First-principles data

| Compound | Symmetry | System | Method | Remark | Result |
|---|---|---|---|---|---|
| KFeMo2O8 | P-3, trigonal | neutral vacancy on the Mo sublattice (V_Mo), 36-atom cell | r2SCAN+rVV10 | - | calculated largest eigenvalue gap in the neighborhood of the Fermi level 1.131 eV; calculated energy gap between occupied and unoccupied states 1.131 eV |
| GaAs (gallium(III) arsenide) | - | substitutional Ti impurity at the Ga site (Ti_Ga), 1 in 16 | PBEsol | - | total spin moment per cell 0.960 μB; largest atomic spin magnetic moment 0.706 μB |
| ZrTi2In5 | I4/mmm, tetragonal | neutral vacancy on the In sublattice (V_In) (next to 6 In, 4 Ti and 2 Zr), 32-atom cell, from the pure elements | PBEsol | - | formation energy E_f 1.87 eV |
| Li2ZrO3 (lithium metazirconate) | Cmmm, orthorhombic | (100) slab, 6.3 Å film | PBEsol | - | electron affinity χ 2.69 eV |
| K4ThO4 | C2/m, monoclinic | - | PBEsol | - | formation energy per atom -2.09 eV/atom |
| Pt5In | - | thin (010)-oriented layer, about 12 Å thick, with Ni for the outermost Pt | HISS | - | calculated band gap 0.00 eV |
| Ba3SiO | Imma, orthorhombic | neutral vacancy on the Ba sublattice (V_Ba) (site 1 of 2), 30-atom cell | MS-PBEl | doubtful: the moment doesn't fit the electron count, so bands are partly filled on this k-mesh | total spin moment per cell 0.933 μB; largest atomic spin magnetic moment 0.121 μB |
| SrGeS3 | Pm-3m, cubic | - | r2SCAN | - | a-axis length 4.784 Å; density 3.889 g/cm³; ⟨dNN⟩ 2.590 Å; mean interatomic distance between germanium and its 6 nearest neighbouring atoms 2.392 Å |
| HgSbP | P3m1, trigonal | substitutional Ge impurity at the Sb site (Ge_Sb), 1 in 9 | MS0 | - | electronic density of states near the Fermi level (within about 0.4 eV) 0.300 states/eV per atom |
| Sc3Zn2Ga | P-3m1 | - | HSE06 | - | electronic density of states near the Fermi level (within about 0.2 eV) 0.515 states/eV per atom |
| MgAl2Se4 | - | substitutional Cd impurity at the Al site (Cd_Al) in a sheet, 1 in 8 | HSE06 | doubtful: it includes the strain energy of another functional's geometry | ΔE_sub 1.93 eV |
| GdRuO4(001) surface | P21/c, monoclinic | 3.6 Å film | HSE06 | not the ground state | calculated band gap 1.54 eV |
| Cd3Zn2S2Te3(11-20) surface | R3m, rhombohedral | 6.4 Å film | HSE12s | - | calculated band gap 2.50 eV |
| Ir3Co4Pt | P4mm, tetragonal | - | PET-OMat-S (machine-learned potential) | - | softest optical mode frequency at q = 0 (negative if unstable) 59.44 cm⁻¹ |
| La2NiTiO6(010) surface | P21/c, monoclinic | 8.3 Å film | r2SCAN+rVV10 | - | ionisation energy 5.47 eV |
| Hf2ZrV2Se10 | C2/m, monoclinic | nanosheet, 2 layers | r2SCAN+D3(BJ) | - | magnetic moment 0.16 Bohr magnetons per atom |